PBEsol run on VWPt2 (Cmmm) finished: phonon-limited resistivity at 300 K = 18 μΩ cm
r2SCAN run on TaNiB (Cmcm) finished: phonon-limited resistivity at 300 K = 20 μΩ cm
r2SCAN run on HfAgPtZn (I-4m2), in the unit cell of HfRhPtZn finished: phonon-limited resistivity at 300 K = 30 μΩ cm
PBEsol run on Nb2WMo (Fm-3m) finished: phonon-limited resistivity at 300 K = 4 μΩ cm